Computed values

We ran r²SCAN+rVV10 on Y2MoO3(SeO3)3 (P-1, No. 2) and found that its mass per unit volume is 5.01 g cm⁻³, its energy relative to competing phases is -31 meV atom⁻¹ and its atomization energy per atom is 5.29 eV/atom.
When K2ZnGe2O6 (C222_1, No. 20) is calculated with r²SCAN, the mass per unit volume is 3.78 g cm⁻³, the energy relative to competing phases is -17 meV atom⁻¹ and the atomization energy per atom is 4.45 eV/atom.
When ScZrNi2SnSb (R3m) is calculated with r²SCAN, the mass per unit volume is 7.23 g cm⁻³, the energy relative to competing phases is 14 meV atom⁻¹ and the atomization energy per atom is 4.99 eV/atom.
We ran r²SCAN on the Ag-Bi compound AgBi3 (Imm2, No. 44) and found that its mass per unit volume is 10.30 g cm⁻³, its energy relative to competing phases is 176 meV atom⁻¹, its atomization energy per atom is 2.25 eV/atom and its density of states at the Fermi level is 0.44 per eV per atom.
We ran r²SCAN+rVV10 on the Hf-Sn compound HfSn2 (P6_222, No. 180) and found that its mass per unit volume is 10.47 g cm⁻³, its energy relative to competing phases is -36 meV atom⁻¹, its atomization energy per atom is 4.86 eV/atom and its density of states at the Fermi level is 0.38 per eV per atom.
We ran r²SCAN on Lu3Sb2Se (P-3m1, No. 164) and found that its mass per unit volume is 9.01 g cm⁻³, its energy relative to competing phases is 13 meV atom⁻¹, its atomization energy per atom is 4.84 eV/atom and its density of states at the Fermi level is 0.25 per eV per atom.
When the sodium chromium oxide Na2CrO4 (Cmcm, No. 63) is calculated with r²SCAN, the mass per unit volume is 2.84 g cm⁻³, the energy relative to competing phases is -134 meV atom⁻¹ and the atomization energy per atom is 4.49 eV/atom. Experiment gives it a density of 2.7 g/cm³ and a cohesive energy of 2950.1 kJ/mol (enthalpy of atomisation at 298.15 K).
We ran r²SCAN+rVV10 on the bismuth oxide Bi16O25 (I-42m, No. 121) and found that its mass per unit volume is 9.35 g cm⁻³, its energy relative to competing phases is 47 meV atom⁻¹ and its atomization energy per atom is 4.01 eV/atom.
We ran r²SCAN on tetragonal NbO(PO4) and found that its mass per unit volume is 4.00 g cm⁻³, its energy relative to competing phases is -37 meV atom⁻¹ and its atomization energy per atom is 6.12 eV/atom.
When the lanthanum praseodymium sulfide LaPrS3 (Pnma, No. 62) is calculated with r²SCAN+rVV10, the mass per unit volume is 5.08 g cm⁻³ and the energy relative to competing phases is -5 meV atom⁻¹.
When HfCu2 (Imma) is calculated with r²SCAN, the mass per unit volume is 11.43 g cm⁻³, the energy relative to competing phases is 42 meV atom⁻¹, the atomization energy per atom is 4.86 eV/atom and the density of states at the Fermi level is 0.47 per eV per atom.
When LiGe3SbTe5 (R3m, No. 160) is calculated with r²SCAN+rVV10, the mass per unit volume is 5.96 g cm⁻³, the energy relative to competing phases is 33 meV atom⁻¹ and the atomization energy per atom is 3.11 eV/atom.
We ran r²SCAN on the zirconium tantalum carbide Zr2TaC3 (C2/m, No. 12) and found that its mass per unit volume is 8.97 g cm⁻³, its energy relative to competing phases is -1 meV atom⁻¹, its atomization energy per atom is 7.97 eV/atom and its density of states at the Fermi level is 0.22 per eV per atom.
When the Rh-Zn compound Rh2Zn3 (P4/m, No. 83) is calculated with r²SCAN, the mass per unit volume is 9.92 g cm⁻³, the energy relative to competing phases is 8 meV atom⁻¹, the atomization energy per atom is 3.50 eV/atom and the density of states at the Fermi level is 0.22 per eV per atom.
We ran r²SCAN on the Zr-Tc-Zn compound Zr4TcZn3 (P4/mmm, No. 123) and found that its mass per unit volume is 7.49 g cm⁻³, its energy relative to competing phases is 1 meV atom⁻¹, its atomization energy per atom is 4.56 eV/atom and its density of states at the Fermi level is 0.45 per eV per atom.
When InZr3N2 (P63/mmc) is calculated with GGA-PBEsol, the mass per unit volume is 7.56 g cm⁻³, the energy relative to competing phases is 28 meV atom⁻¹ and the density of states at the Fermi level is 0.55 per eV per atom.